When the CoAl2 (11-20) surface (No. 164) (5.5 Å thick) is calculated with BLYP, the net magnetization is 0.3 μ_B/atom.

When the C54 TiSi2 (001) surface (6.4 Å thick) is calculated with DFT (PBE), the density of states N(E) averaged over approximately EF ± 0.2 eV is 0.938 states/eV per atom.

When CaZn3O4 (No. 160) is calculated with DFT-LDA, the theoretical widest DOS gap near the Fermi level EF is 0.987 eV and the theoretical electronic gap between occupied and empty levels is 0.987 eV.

We ran MACE-MPA-0 (machine-learned potential) on Cs2GeCS (No. 187) and found that its lowest optical-branch frequency at the BZ center (negative for an imaginary mode) is -33.59 cm⁻¹.

When a free-standing 2D crystal of Bi3Sb5S6Se6 is calculated with rVV10, the average nearest-neighbour interatomic distance is 2.680 Å, the separation of the outermost nuclei along the surface normal is 11.07 Å, the lattice parameter a is 4.026 Å, the b-axis lattice constant is 11.30 Å, the Bi–neighbour distance averaged over the 3 closest atoms is 2.832 Å and the Sb–neighbour distance averaged over the 3 closest atoms is 2.674 Å.

When the AgCuO4 (110) surface (No. 74) (8.1 Å thick) is calculated with PBE+D3(BJ) (remark: doubtful: it includes the strain energy of another functional's geometry), the E_surf is 0.0 J/m².

We ran WC on the (11-20) surface of YAlO3 (R-3c) (7.9 Å film) and found that its theoretical energy gap is 4.1 eV.

When a neutral Si-site vacancy (V_Si) (site 2 of 2) in ordered Ge0.25Si0.75O2 (No. 65) (24-atom supercell, elemental reference states) is calculated with r2SCAN meta-GGA, the E_form is 15.1 eV.

When L12 AuCu3 is calculated with DFT (PBEsol), the density of states N(E) averaged over approximately EF ± 0.4 eV is 0.289 states/eV per atom.

We ran DFT-LDA on the ordered GaP0.5Sb0.5 (11-20) surface (No. 160) (6.1 Å thick) and found that its theoretical energy gap is 0.0 eV.

When a neutral Sb-site vacancy (V_Sb) (next to 1 Se and 5 Te) in a sheet of BiSbSeTe2 (20-atom supercell, elemental reference states) is calculated with DFT (PBE) (remark: doubtful), the E_form is 1.5 eV.

We ran r2SCAN meta-GGA on substitutional N on the C site (N_C) in Zr2CS MAX phase (No. 194) (substituted fraction x = 1/8) and found that its density of states N(E) averaged over approximately EF ± 0.4 eV is 0.230 states/eV per atom.

We ran DFT-LDA on SiC3 (P-4m2) and found that its bulk modulus B is 295 GPa.

When Zr4CN3 (Pm-3m) is calculated with DFT (PBEsol), the cell volume per atom is 12 Å³/atom.

When Si2GeO6 (No. 5) is calculated with PW91 (remark: doubtful: it includes the strain energy of another functional's geometry), the enthalpy of mixing ΔH_mix from the P3221 end members SiO2 and GeO2 is 14.82 meV/atom.

When a neutral Nb-site vacancy (V_Nb) (next to 6 Se) in Nb2W2Se5Te3 (No. 156) (36-atom supercell, elemental reference states) is calculated with PET-MAD-S 1.6 (machine-learned potential) (remark: doubtful: it includes the strain energy of another functional's geometry), the E_form is 4.8 eV.

We ran HSE06@PBE on InGa2AlP2N2 (Pm) and found that its theoretical energy gap is 1.0 eV.

When InGaO3 (No. 161) is calculated with PET-MAD-S 1.6+D3(BJ) (machine-learned potential), the enthalpy of mixing ΔH_mix from the R-3c end members Ga2O3 and In2O3 is 17.38 meV/atom.

We ran DFT (PBE) on substitutional As on the Ge site (As_Ge) in ordered Si0.5Ge0.125Sn0.375 (No. 8) (substituted fraction x = 1/4) and found that its substitutional energy is 0.4 eV.

We ran DFT (PBE) on Ba2LaTaO6 (No. 12) (remark: doubtful: it includes the strain energy of another functional's geometry) and found that its heat of formation is -3.2 eV atom⁻¹.

When bulk SnS (orthorhombic, Pnma) is measured, the smallest direct gap is 1.3 eV (bulk). When the orthorhombic SnS (110) surface (No. 62) (5.7 Å thick) is calculated with PBE0@PBE, the theoretical min. direct gap is 2.322 eV.

When WIrO4 (No. 14) is calculated with DFT (PBE), the lattice parameter a is 5.650 Å, the b-axis lattice constant is 4.836 Å, the lattice parameter c is 5.656 Å, the mass per unit volume is 10.78 g cm⁻³, the average nearest-neighbour interatomic distance is 1.972 Å and the angle between the a and c axes of the conventional cell is 118.7 °.

We ran DFT (PBEsol) on the (100) surface of NiCu2 (Immm) (5.0 Å film) and found that its electron work function is 4.6 eV.

We ran rev-vdW-DF2 on the (11-20) surface of CdZnSe2 (P3m1) (6.2 Å film) (remark: doubtful: it includes the strain energy of another functional's geometry) and found that its E_surf is 0.4 J/m².

We ran DFT (PBE) on the CuPt-ordered In0.5Al0.5P (11-20) surface (12.1 Å thick) and found that its average nearest-neighbour interatomic distance is 2.412 Å, its z_max − z_min of the slab's atomic positions is 10.90 Å and its minimum interatomic distance is 2.346 Å.

When a neutral O vacancy (next to 1 Ga, 2 In and 1 Zn) in InGaZnO4 (Imma) (28-atom cell, from the pure elements) is calculated with DFT-LDA (remark: doubtful: it includes the strain energy of another functional's geometry), the E_form is 4.7 eV.

We ran MACE-MPA-0 (machine-learned potential) on the FeB-type ZrGe (100) surface (3.5 Å thick) and found that its E_surf is 1.8 J/m².

When W2MoSi3Ge3 (No. 5) is calculated with DFT (PBE), the heat of formation is -0.1 eV atom⁻¹.

When the (001) surface of BaCeO3 (Pnma) (6.2 Å film) is calculated with r2SCAN meta-GGA, the average nearest-neighbour interatomic distance is 2.239 Å, the z_max − z_min of the slab's atomic positions is 4.905 Å and the minimum interatomic distance is 2.035 Å.

We ran DFT (PBE) on neutral P on the As site (P_As) (site 2 of 3) in a sheet of ordered SiAs0.5P0.5 (36-atom supercell, elemental reference states) and found that its E_form is -0.2 eV.

When BaSr3Sn4O8 (No. 1) is calculated with DFT (PBEsol), the cell volume per atom is 18 Å³/atom.

We ran r2SCAN meta-GGA on substitutional Te on the As site (Te_As) (site 1 of 5) in In3Ga3As5Sb (No. 156) (substituted fraction x = 1/20) and found that its lattice parameter a is 4.253 Å, its lattice parameter c is 20.80 Å, its average of the 4 shortest interatomic distances from the doping site is 2.807 Å and its volume change per atom is 1.724 %.